We ran PBEsol on ordered TaHfGe$_{0.5}$Si$_{0.5}$ (space group P4mm, #99) (remark: without LO-TO splitting) and found that its highest optical phonon frequency at Γ is 382 cm⁻¹.
When Cu$_3$Sc$_3$Se$_8$Si (space group P$\bar{4}$, #81) is calculated with PBEsol, the bulk modulus is 51 GPa.
When In$_2$N$_7$Sc$_3$Y$_2$ (space group R3m, #160) (-4.5% isotropic strain within the (0001) plane) is calculated with PBEsol, the lowest optical phonon frequency at Γ (imaginary shown as negative) is 64.76 cm⁻¹.
When ordered Mg$_{0.25}$Cd$_{0.25}$Zn$_{0.5}$Se (space group Amm2, #38) is calculated with LDA, the electron band mass is 0.10 m_0.
We ran PET-OMAD-S (machine-learned potential) on Ca3YLu2Rh6 (space group Cmmm) and found that its polycrystalline shear wave velocity is 2.049 km/s and its elastic-constant Debye temperature T$_D$ is 256.5 K.
We ran LDA on NaAgS (space group Cmme) and found that its formation energy per atom is -0.62 eV/atom.
We ran r2SCAN on In$_3$SbSe$_2$ (space group I4/mmm, #139) (uniaxial strain ε = +2.4% along [110]) and found that its calculated band gap is 0.00 eV.
We ran HISS on Ga$_2$PtRh$_3$ (space group P2/m, #10) (+1% isotropic strain within the (001) plane) and found that its calculated band gap is 0.00 eV.
When Se$_2$Zr (space group C2/m, #12) is calculated with r2SCAN, the bulk modulus is 44 GPa.
We ran LDA on gurimite (Ba$_3$O$_8$V$_2$) (under uniaxial strain of +1.5% in the [1$\bar{1}$00] direction, other dimensions fixed) and found that its calculated direct gap E$_g$,dir is 3.863 eV. When unstrained Ba3O8V2 (rhombohedral, R-3m) is measured, the optical gap is 4.0 eV (fundamental absorption boundary, optical absorption).
We ran r2SCAN on InMg$_9$Si$_2$ (space group P4/mmm, #123) and found that its formation energy per atom is -0.02 eV/atom.
We ran HSE06 on Ge$_2$O$_7$SrZr (space group C2, #5) and found that its calculated direct gap E$_g$,dir is 5.811 eV.
When Ir$_5$Re (space group Cmmm, #65) is calculated with MACE-MPA-0 (machine-learned potential), the maximum zone-centre vibrational frequency of the computational cell is 179.0 cm⁻¹.
We ran r2SCAN on AlNbW (space group Cmcm, #63) and found that its electrical resistivity at 300 K is 16.0 μΩ-cm.
We ran PBEsol on HgTe$_6$Zn$_5$ (space group C222, #21) (remark: doubtful) and found that its static ε$_r$ is 13.1.
We ran HSE06 on CuGaSe$_3$Zn (space group Cm, #8) and found that its calculated band gap is 1.20 eV.
We ran r2SCAN+SOC on Mo$_2$Nb$_2$RhTa (space group I4mm, #107) (pressure: 4 GPa) and found that its mean atomic volume is 16.2 A^3/atom.
We ran DD-RSH-CAM on F$_2$Zn (space group R$\bar{3}$m, #166) and found that its calculated direct gap E$_g$,dir is 10.53 eV. Experiment gives F2Zn (P42/mnm) a band gap of 7.0 eV.
We ran PBEsol on ZrTiRu2N4 (space group Pmmm) and found that its formation energy per atom is -0.65 eV/atom.
When ordered Ga$_{0.5}$Al$_{0.5}$P$_{0.5}$Sb$_{0.5}$ (space group P3m1, #156) is calculated with LDA, the calculated direct gap E$_g$,dir is 0.201 eV.
We ran vdW-DF on AsBiCa$_4$O (space group I4mm, #107) and found that its hole conductivity effective mass (directional harmonic mean) is 0.275 m_0.
When AuCrSe$_4$ (space group P2/m, #10) is calculated with GAM, the magnetic moment per atom is 0.00 μB per atom.
When Al$_2$CuNi (space group P$\bar{6}$m2, #187) is calculated with HSE06, the bulk modulus is 128 GPa.
When PdTi$_5$ (space group Cmmm, #65) (uniaxial strain ε = +1% along [100]) is calculated with BEEF-vdW, the density of states N(E) averaged over approximately E$_F$ ± 0.2 eV is 1.473 states/eV per atom, the strain energy is 0.162 meV/atom and the uniaxial stress (+ tensile, − compressive) is 0.157 GPa.